[DFT (PBEsol)] (101) surface of α-cristobalite SiO2 with 4.9 NH2 groups per nm², band of the antisymmetric N-H stretch of NH2 bonded to Si (4 modes per cell) at the reacting site after the step N-H* + HfCl4 → N-HfCl3* + HCl, cell area 1.6 nm² (remark: not checked against measurements; one of several forms of this termination; the product may have lower forms; rough, from few k-points): infrared intensity (per cell, summed over both in-plane directions) = 240 km/mol
[r2SCAN+rVV10//rev-vdW-DF2] *N2H4 + *Br → *NH2NH + *HBr on Mo(321) (remark: not checked against measurements): reaction energy (each species adsorbed separately) = 1.74 eV
[RPBE//rev-vdW-DF2] reaction WOF4(g) + 5 SiH3Cl(g) → WSi2(s) + 2 SiF2(g) + SiO(g) + 5 H2(g) + 5 HCl(g) (remark: this method missed its lab check, putting depositions too far uphill): electronic reaction energy = 4.15 eV, reaction free energy with each gas at 1 bar (200 °C) = -0.29 eV, reaction free energy with each gas at 1 bar (300 °C) = -1.14 eV, reaction free energy with each gas at 1 bar (400 °C) = -1.99 eV
[DD-PBE0 on HSE06 geometries] HfZrO4 in Pc, interstitial O next to interstitial O, polar orthorhombic phase, Hf and Zr in alternate (001) planes, charge -1, spin 1/2, about C1 symmetry, nucleus: Zr with 9 O at 2.04 to 2.82 Å, 2.1 Å from the atom with the most spin (remark: this charge is never the stable one; the isotropic part lacks core polarization): axial ⁹¹Zr hyperfine coupling b (A∥ = a + 2b) = -0.85 MHz
[scalar-relativistic r2SCAN] isolated Cr⁰–Xe⁰ atom pair, lowest of the calculated electronic states: highest occupied orbital energy (0.3 Å apart) = -6.19 eV, highest occupied orbital energy (0.35 Å apart) = -5.08 eV, highest occupied orbital energy (0.4 Å apart) = -5.46 eV, highest occupied orbital energy (0.45 Å apart) = -5.09 eV, highest occupied orbital energy (0.5 Å apart) = -4.00 eV, highest occupied orbital energy (0.6 Å apart) = -4.08 eV
[harmonic transition-state theory on r2SCAN+rVV10//rev-vdW-DF2] cleavage of SiH3SiH2SiH2* into SiH3SiH2* and SiH2* on PtSi(011) terminated by Si (axis convention b < a < c) (remark: the same calculation in rev-vdW-DF2 missed its lab check on barriers): log10 of the forward rate constant in s⁻¹ (200 °C) = 5.5, log10 of the forward rate constant in s⁻¹ (300 °C) = 6.7, log10 of the forward rate constant in s⁻¹ (400 °C) = 7.6, log10 of the backward rate constant in s⁻¹ (300 °C, per site at unit coverages) = 2.1
[PBE0-D3(BJ)] the gas-phase reaction [ZnCl(NH2)]2 → 2 ZnCl(NH2) (remark: not checked against measurements): dissociation enthalpy at 298 K = 164.2 kJ/mol, reaction entropy at 298 K and 1 bar = 185 J/(mol K)
[rev-vdW-DF2] decomposition of chemisorbed or physisorbed PH3 to surface-bound PH2 and H on Al/Ni-terminated NiAl(110) (remark: this method missed its lab check): activation barrier from the adsorbed reactant = 0.27 eV, energy of the transition state relative to the gas-phase reactant = -0.65 eV
[r2SCAN+rVV10] adsorbed Mo monomer on Cu(110) stretched biaxially by 1.5% (remark: not checked against measurements; the adatom is metastable, as it's lower once it enters or rearranges the surface): hopping diffusion barrier in the easiest direction = 0.150 eV, hopping diffusion barrier in the second easiest direction = 1.282 eV, barrier for exchange with a surface atom = 0.250 eV
[DFT (PBEsol)] interfacial C in the Cu(111)/Ta-TaN(0001) coincidence interface (Ta-terminated TaN, WC structure type), Γ = 1/0.66 atoms/nm², 4:3 interface supercell, twisted by 30°, TaN lattice strained -0.6% and -0.6% (remark: not checked against measurements; an idealized interface, with no sites tried inside the TaN; the two sides sheared, so it depends on the coverage): segregation energy from an interstitial site in bulk Cu (negative if bound) (most stable site) = -1.95 eV
[PBE0-D3(BJ)//ωB97X-D3(BJ)] gas-phase dissociation TaF5(OMe2) → TaF4(OMe2) + F (remark: not checked against measurements): bond dissociation energy at 0 K = 6.16 eV
[DFT (r2SCAN)] amorphous Ga-Zn oxide (Ga:Zn = 1:1), Ga atom (bonded to 4 O; 2.48 Å from the defect) at interstitial H (charge -1; as a hydroxyl; nearest metals Ga at 2.5 Å, Ga at 2.5 Å, Zn at 2.5 Å, Zn at 2.6 Å and Zn at 2.8 Å) (remark: not checked against measurements; a learned potential made the glass; metals trap two of the electrons, and in HSE06 such forms are almost never as stable as charge +1; without the cell's charged background, about 0.2 eV higher per unit of positive charge; with the core hole its sign may differ): initial-state Ga 1s binding-energy shift (relative to its element's mean in the defect-free film) = -0.44 eV, initial-state Ga 1s binding-energy shift (relative to the same atom without the defect) = -0.04 eV
[B2GP-PLYP-D3(BJ)//ωB97X-D3(BJ)] gaseous InH(OMe)2, name: hydridodimethoxoindium (remark: not checked against measurements): vertical ionization energy = 9.74 eV, adiabatic ionization energy (the cation is rearranged) = 8.23 eV, adiabatic electron affinity = 0.96 eV, anion vertical detachment energy = 1.94 eV
[rev-vdW-DF2] TiHNF adsorbed on N/Ti-terminated TiN(100): shortest bond from adsorbate Ti to surface N = 1.96 Å, shortest bond from adsorbate Ti to surface Ti = 2.73 Å, shortest bond from adsorbate F to surface Ti = 2.17 Å, shortest bond from adsorbate H to surface Ti = 1.99 Å, shortest bond from adsorbate N to surface Ti = 1.90 Å, Ti-F bond length within the adsorbate = 1.96 Å
[ωB97X-D3(BJ)] the gas-phase ligand exchange MoO2F2 + SiH3N(CH3)2 → MoO2(N(CH3)2)F + SiH3F: activation entropy at 298 K and 1 bar (from separated reactants, singlet path) = -199.4 J/(mol K), zero-point contribution to the activation enthalpy (from separated reactants, singlet path) = 8.5 kJ/mol
[ωB97M-V//r2SCAN+rVV10] GaN(0001), with three F for every four top Ga atoms, reaction GaCl* + F* + SiCl4(g) → GaCl2* + SiFCl3(g) at a top Ga atom (originally bonded to 3 N and 3 F), 1.40 nm² cell (remark: not checked against measurements; the polar slab has an unscreened field): reaction energy of the ligand's uptake = -0.93 eV
[RPBE on r2SCAN geometries] Au_Ti in a-Ti42C17N41, avg. over sites (remark: not checked against measurements; a learned potential made the glass; some hops differ from the host atom's; some hops don't start from their lowest state; only 2 sites gave a value; sites were chosen for an easy hop of the host's atom): activation energy of the vacancy hop relative to Ti's own (barrier difference less binding) = -1.56 eV
[r2SCAN + harmonic transition-state theory] unsaturated Si bond on an Si atom bonded to one Ge, one O and one Si near the interface of HfO2/SiO2 on Si0.5Ge0.5(001) with the in-plane lattice constant of Si, 0.7 Å into the Si0.5Ge0.5 from interface 1, the upper (001) face of Si0.5Ge0.5 against SiO2, total charge 0, reaction: Si• + HF → Si-F + H (remark: one path at one site in one model; the released atom ends up bonded, not free; only H's modes are counted, with one too many at the saddle; no tunnelling; not checked against measurements): kinetic isotope effect on the forward rate, hydrogen over deuterium (at 125 °C) = 2.5, kinetic isotope effect on the forward rate, hydrogen over deuterium (at 400 °C) = 1.6, kinetic isotope effect on the reverse rate, hydrogen over deuterium (at 125 °C) = 1.0, kinetic isotope effect on the reverse rate, hydrogen over deuterium (at 400 °C) = 1.0
[HSE06 on r2SCAN+rVV10 geometries] Pca2₁ ZrO2, (011)-oriented film, 0% biaxial strain (remark: not checked against measurements): calculated band gap = 5.52 eV
[DFT (r2SCAN)] wurtzite AlN with 16.7% B on the cation sublattice, (0001) film, εxx = εyy = -2%, single SQS cell (Al40B8N48) (remark: not checked against measurements; linear only in small strains): longitudinal sound speed along c at open circuit = 10.49 km/s
[ωB97M-V/SMD//B3LYP-D4] neutral Si–N hydrolysis of SiF3-NHSiH3 (Si3N4 cluster model) in water, neat H₂O, associative path, 3 added explicit H₂O (remark: this method missed its lab check; the change with temperature is unreliable; ωB97M-V's Si-N barriers are far below those from measured etch rates): Gibbs energy barrier at 80 °C (largest rise from the reactants or any minimum reached first) = 33.7 kJ/mol, log10 of the Eyring rate per bond in s⁻¹ (80 °C, in pure water) = 7.9, Gibbs energy barrier at 160 °C (largest rise from the reactants or any minimum reached first) = 45.9 kJ/mol, log10 of the Eyring rate per bond in s⁻¹ (160 °C, in pure water) = 7.4
[harmonic transition-state theory on rev-vdW-DF2] the reaction RhO(acac)* → RhO* + acac* on Rh(211), acac: acetylacetonate (remark: this method missed its lab check on barriers): log10 of the forward rate constant in s⁻¹ (200 °C) = 8.7, log10 of the forward rate constant in s⁻¹ (300 °C) = 9.3, log10 of the forward rate constant in s⁻¹ (400 °C) = 9.7, log10 of the backward rate constant in s⁻¹ (300 °C, per site at unit coverages) = 8.1
[transition-state theory on optB88-vdW//r2SCAN+rVV10] a-HfO2 (6.7 OH/nm²), reaction O-H* + AlMe3 → O-AlMe2* + CH4 (AlMe3 = trimethylaluminium), lateral cell area 1.19 nm², under 10 Pa of gas (remark: not checked against measurements; one patch of a glass that a learned potential made): Arrhenius activation energy of desorption of the gaseous product (250 °C) = 0.15 eV, log10 of the rate constant of desorption of the gaseous product in s⁻¹ (250 °C) = 11.3
[LAK ΔSCF on r2SCAN geometries] amorphous ternary oxide containing gallium and zinc in a mole ratio of 1 to 5, Zn atom (with a share of the trapped electrons; neighbours O at 1.91, 2.05 and 2.37 Å; nearest metal Zn at 2.50 Å; 2.4 Å from the defect) at interstitial H (charge -1; as a hydroxyl; nearest metals Zn at 2.3 Å, Zn at 2.4 Å, Ga at 2.5 Å, Zn at 2.5 Å and Zn at 2.6 Å) (remark: not checked against measurements; a learned potential made the glass; it may ionize in a larger cell; metals trap two of the electrons, and in HSE06 such forms are almost never as stable as charge +1; includes a lasting rearrangement of the glass; without the cell's charged background, about 0.2 eV higher per unit of positive charge): core-level Zn 2p binding-energy shift (relative to its element's mean in the defect-free film) = -0.20 eV